{"formula": "Lu2Ir2O7 pyrochlore", "xc": "r2SCAN meta-GGA", "DOS(E_F) [per eV per atom]": 0.24}
{"formula": "CaNi7O12", "sg": "Im-3", "xc": "r2SCAN+U", "DOS(E_F) [per eV per atom]": 0.15}
{"formula": "Mn3PdPt4", "sg": "Cmmm", "xc": "r2SCAN meta-GGA", "DOS(E_F) [per eV per atom]": 0.46}
{"formula": "Zr2Pd2Al", "sg": "C2/c", "xc": "r2SCAN meta-GGA", "DOS(E_F) [per eV per atom]": 0.78}
{"formula": "Y3Zn8", "sg": "Immm", "xc": "r2SCAN meta-GGA", "DOS(E_F) [per eV per atom]": 0.55}
{"formula": "Sr2Mg5Zn5", "sg": "Pmmm", "xc": "r2SCAN meta-GGA", "DOS(E_F) [per eV per atom]": 0.44}
{"formula": "MoRu2", "sg": "C2/m", "xc": "r2SCAN meta-GGA", "DOS(E_F) [per eV per atom]": 0.75}
{"formula": "AuTe2Br", "sg": "Cm", "xc": "r2SCAN+rVV10", "DOS(E_F) [per eV per atom]": 0.067}
{"formula": "LaScZn4", "sg": "P6/mmm", "xc": "r2SCAN meta-GGA", "DOS(E_F) [per eV per atom]": 0.61}
{"formula": "PrCuSn", "sg": "P63/mmc", "xc": "r2SCAN meta-GGA", "DOS(E_F) [per eV per atom]": 0.25}
{"formula": "Ru2Rh4Pd", "sg": "R-3m", "xc": "r2SCAN meta-GGA", "DOS(E_F) [per eV per atom]": 1.00}
{"formula": "Zr3Pt3ZnAl2", "sg": "Amm2", "xc": "r2SCAN meta-GGA", "DOS(E_F) [per eV per atom]": 0.51}
{"formula": "Y2NiRh2Si3", "sg": "Amm2", "xc": "r2SCAN meta-GGA", "DOS(E_F) [per eV per atom]": 0.40}
{"formula": "FeCo6Ge3", "sg": "P21/m", "xc": "r2SCAN meta-GGA", "DOS(E_F) [per eV per atom]": 0.39}
{"formula": "Ti5Si2As", "sg": "I4/mcm", "xc": "r2SCAN meta-GGA", "DOS(E_F) [per eV per atom]": 0.85}
{"formula": "BaYbAsBr", "sg": "R3m", "xc": "r2SCAN+rVV10", "DOS(E_F) [per eV per atom]": 0.71}
{"formula": "LaOs2Si2", "sg": "I4/mmm", "xc": "r2SCAN meta-GGA", "DOS(E_F) [per eV per atom]": 0.42}
{"formula": "V2Ag3Sb4", "sg": "P63/mmc", "xc": "r2SCAN meta-GGA", "DOS(E_F) [per eV per atom]": 0.37}
{"formula": "Hf6Co2N", "sg": "P21/c", "xc": "r2SCAN meta-GGA", "DOS(E_F) [per eV per atom]": 0.79}
{"formula": "Ba3Pd2Ag4", "sg": "C2/m", "xc": "r2SCAN meta-GGA", "DOS(E_F) [per eV per atom]": 0.34}
{"formula": "CsPdNpSe3", "sg": "Cmcm", "xc": "r2SCAN+rVV10", "DOS(E_F) [per eV per atom]": 0.43}
{"formula": "CaPtAg", "sg": "Cmcm", "xc": "r2SCAN meta-GGA", "DOS(E_F) [per eV per atom]": 0.30}
{"formula": "La3Cu2Sn3", "sg": "Cmcm", "xc": "r2SCAN meta-GGA", "DOS(E_F) [per eV per atom]": 0.48}
{"formula": "SrGa4", "sg": "I4/mmm", "xc": "r2SCAN meta-GGA", "DOS(E_F) [per eV per atom]": 0.18}
{"formula": "BaGaSbF", "sg": "P4/nmm", "xc": "r2SCAN+rVV10", "DOS(E_F) [per eV per atom]": 0.17}
{"formula": "Nb4Cr5MnFe2", "sg": "Amm2", "xc": "r2SCAN meta-GGA", "DOS(E_F) [per eV per atom]": 0.87}
{"formula": "W2Al3Ge", "sg": "P1", "xc": "r2SCAN meta-GGA", "DOS(E_F) [per eV per atom]": 0.23}
{"formula": "BaSr3In4", "sg": "P4/mmm", "xc": "r2SCAN meta-GGA", "DOS(E_F) [per eV per atom]": 0.46}
{"formula": "Sr2AgZn3", "sg": "Cm", "xc": "r2SCAN meta-GGA", "DOS(E_F) [per eV per atom]": 0.62}
{"formula": "V5WCr4", "sg": "P4/mmm", "xc": "r2SCAN meta-GGA", "DOS(E_F) [per eV per atom]": 0.90}
{"formula": "V2O(PO4)", "sg": "I41/amd", "xc": "r2SCAN+U", "DOS(E_F) [per eV per atom]": 0.059}
{"formula": "W2MoMnB4", "sg": "Pmm2", "xc": "r2SCAN meta-GGA", "DOS(E_F) [per eV per atom]": 0.30}